DFT results

PET-OMAD-S (machine-learned potential) run on Zr-Au-Pb compound ZrAuPb (space group P-6m2) finished: bulk modulus B_0 = 104 GPa
PET-MAD-S 1.6 (machine-learned potential) run on In4PAsSb2 (space group Amm2) finished: bulk modulus B_0 = 51 GPa
DFT (PBEsol) run on PdAlO2 (space group P63/mmc) finished: bulk modulus B_0 = 204 GPa
DFT (LDA) run on Cd₂TeSe (space group P-4m2) finished: bulk modulus B_0 = 52 GPa
DFT (PBEsol) run on In₂Ga₄AlSb₇ (indium gallium aluminum antimonide) (space group Imm2) finished: bulk modulus B_0 = 49 GPa
hybrid DFT (HSE06) run on Pt-Au-Ag-Zn compound PtAuAgZn (space group P4mm) finished: bulk modulus B_0 = 138 GPa
DFT (LDA) run on SrCd₂F₆ (strontium cadmium fluoride) (space group P-31m) finished: bulk modulus B_0 = 66 GPa
PET-OMAD-S (machine-learned potential) run on In₂TeS (space group Pmn2₁) finished: bulk modulus B_0 = 28 GPa
hybrid DFT (HSE06) run on Mg₂CdZnTe₄ (magnesium cadmium zinc telluride) (space group I-42m) finished: bulk modulus B_0 = 40 GPa
DFT (PBEsol) run on GaAl₄P₂As₃ (space group Imm2) finished: bulk modulus B_0 = 77 GPa
HSEsol run on Ca₂MoO₅ (calcium molybdenum oxide) (space group C2) finished: bulk modulus B_0 = 84 GPa
DFT (PBEsol) run on Ta-Ti-Mo compound TaTiMo₂ (space group C2/m) finished: bulk modulus B_0 = 215 GPa
r2SCAN+D3(BJ) run on NbTiS3Te (space group P3m1) finished: bulk modulus B_0 = 45 GPa
DFT (PBEsol) run on Ba2MgF6 (space group P-3m1) finished: bulk modulus B_0 = 78 GPa
MACE-MPA-0 (machine-learned potential) run on Ru-Pt-Al compound Ru₄PtAl₅ (space group P4/mmm) finished: bulk modulus B_0 = 201 GPa
PET-OMAD-S (machine-learned potential) run on In₃Al₃As₅Sb (space group Cm) finished: bulk modulus B_0 = 57 GPa
DFT (PBEsol) run on CdScAu₂Si₂ (cadmium scandium gold silicide) (space group P-6m2) finished: bulk modulus B_0 = 117 GPa
DFT (PBEsol) run on Ga5AlN2As4 (space group P3m1) finished: bulk modulus B_0 = 83 GPa
DFT (PBEsol) run on Y-Sc-Pd compound YSc₂Pd₃ (space group P4/mmm) finished: bulk modulus B_0 = 114 GPa
DFT (PBEsol) run on MgZn₂Te₃ (magnesium zinc telluride) (space group P-3m1) finished: bulk modulus B_0 = 58 GPa
PET-OMat-S (machine-learned potential) run on Ta₂VGeSi₅ (space group C2) finished: bulk modulus B_0 = 173 GPa
PET-OMat-S+D3(BJ) (machine-learned potential) run on YAgTe₂ (yttrium silver telluride) (space group P2/m) finished: bulk modulus B_0 = 39 GPa
MACE-MPA-0 (machine-learned potential) run on Mg-Pd-Cu-Ga compound MgPdCuGa (space group F-43m) finished: bulk modulus B_0 = 99 GPa
PET-OMAD-S (machine-learned potential) run on K₄CdP₂ (potassium cadmium phosphide) (space group R-3m) finished: bulk modulus B_0 = 16 GPa
DFT (PBEsol) run on TaNbC (space group Fmmm) finished: bulk modulus B_0 = 277 GPa
PET-MAD-S 1.6 (machine-learned potential) run on Al₄PAs₂Sb (space group R3m) finished: bulk modulus B_0 = 65 GPa
DFT (PBEsol) run on CaTa2O6 (space group C2/m) finished: bulk modulus B_0 = 104 GPa
DFT (PBEsol) run on Ag2SiSe2Te (space group Cmc21) finished: bulk modulus B_0 = 54 GPa
DFT (PBEsol) run on MgBeSi₂As₄ (space group I-4) finished: bulk modulus B_0 = 71 GPa
PET-MAD-S 1.6 (machine-learned potential) run on In₃AlNSb₃ (space group Amm2) finished: bulk modulus B_0 = 53 GPa
hybrid DFT (HSE06) run on LuInC₃N₆ (space group R3c) finished: bulk modulus B_0 = 83 GPa
DFT (PBEsol) run on Li2HgGeS2Se2 (space group C2) finished: bulk modulus B_0 = 40 GPa